First-principles data

Calculations on NaAg4Br5 (space group I4/mmm) (+1.6% biaxial strain in the (001) plane) with GFN1-xTB (tight binding) yield a strain-induced change in total energy of 2.916 meV atom⁻¹ and an average in-plane stress (tensile positive) of 1.119 GPa.